DFT results

Compound & Symmetry & System & Theory & E$_{vac}$ − E$_{F}$ [eV] \\
\hline
AuZn$_{2}$Ga (110) & P4/mmm & 12.3 Å film & DFT (LDA) & 4.63 \\
TiPdZnAl (110) & F-43m & 10.9 Å film & DFT-PBEsol & 4.52 \\
SnSi$_{3}$C$_{2}$Ge$_{2}$ (110) & Fmm2 & 7.4 Å film & DFT (r2SCAN) & 4.62 \\
Ag$_{5}$Cu$_{3}$ (100) & C2/m & 4.5 Å film & hybrid DFT (HSE06) & 4.19 \\
Ni2SnSb & P-6m2 & (11-20) surface, 9.8 Å film & DFT (r2SCAN) & 4.70 \\
YRhPdIn (110) & F-43m & 9.4 Å film & hybrid DFT (HSE06) & 3.60 \\
MgSc6Ir5 & Immm & (001) surface, 20.6 Å film & r2SCAN+SOC & 3.75 \\
BaY3Ru & Pmma & (001) surface, 6.6 Å film & r2SCAN+SOC & 2.65 \\
NbPt & - & (100) film, about 9 Å thick & DFT (r2SCAN) & 4.74 \\
BaPt$_{4}$Si$_{4}$ (001) & I4/m & 4.6 Å film & optB88-vdW & 5.02 \\
LiCu$_{2}$Si (110) & Fm-3m & 4.0 Å film & optB88-vdW & 3.47 \\
L12 Pt$_{3}$Ag (311) & Pm-3m & 3.6 Å film & SOGGA & 5.10 \\
FeCoNi (001) & Pnma & 7.4 Å film & hybrid DFT (HSE06) & 4.02 \\
Ir$_{2}$Pt (0001) & P-3m1 & 13.4 Å film & hybrid DFT (HSE06) & 5.72 \\
RhCoCuAl3 & Amm2 & (010) surface, 8.3 Å film & DFT (LDA) & 4.79 \\
Sc$_{2}$Pd$_{3}$Al (10-10) & P-3m1 & 11.7 Å film & r2SCAN+D3(BJ) & 3.83 \\